Computed values

DD-PBE0 on HSE06 geometries run on 2H-AlN, Y incorporated on the Al sublattice next to Be incorporated on the Al sublattice (Y_Al–Be_Al), charge 0, spin 1/2, about C1 symmetry, nucleus: N with 1 Be at 1.79 Å and 3 Al at 1.88 to 1.89 Å, 2.61 Å from the atom with the most spin finished: ¹⁴N isotropic hyperfine coupling constant = 17.2 MHz, dipolar hyperfine coupling T of ¹⁴N (A∥ = A_iso + 2T) = 8.21 MHz, C_Q(¹⁴N) = 1.14 MHz, local spin population from Voronoi analysis = 0.156 electrons
PBEsol on HSE06 geometries run on hexagonal BN, vacant B site next to N on the B site (Vac_B–N_B), at the measured lattice, charge -2, spin 1/2, about C1 symmetry, nucleus: N with 3 B at 1.43 to 1.46 Å, 2.85 Å from the atom with the most spin finished: ¹⁴N isotropic hyperfine coupling constant = -0.17 MHz, dipolar hyperfine coupling T of ¹⁴N (A∥ = A_iso + 2T) = 1.72 MHz, C_Q(¹⁴N) = 0.09 MHz, local spin population from Voronoi analysis = 0.033 electrons
PBEsol on HSE06 geometries run on hexagonal GaN, Zn incorporated on the Ga sublattice next to Al incorporated on the Ga sublattice (Zn_Ga–Al_Ga), charge 0, spin 1/2, about C1 symmetry, nucleus: N with 3 Ga at 1.91 to 1.95 Å and 1 Zn at 1.98 Å, 3.34 Å from the atom with the most spin finished: ¹⁴N isotropic hyperfine coupling constant = 1.09 MHz, dipolar hyperfine coupling T of ¹⁴N (A∥ = A_iso + 2T) = 2.37 MHz, local spin population from Voronoi analysis = 0.046 electrons
PBEsol on HSE06 geometries run on beta-Si3N4 (P63/m), B on Si's site next to Si on N's site, charge +1, spin 1/2, on the N site with 3 Si at a mean 1.73 Å, about C1 symmetry, nucleus: N with 1 B at 1.55 Å and 2 Si at 1.74 to 1.75 Å, 2.54 Å from the atom with the most spin finished: ¹⁴N isotropic hyperfine coupling constant = 17.2 MHz, dipolar hyperfine coupling T of ¹⁴N (A∥ = A_iso + 2T) = 5.82 MHz, C_Q(¹⁴N) = -1.82 MHz, local spin population from Voronoi analysis = 0.116 electrons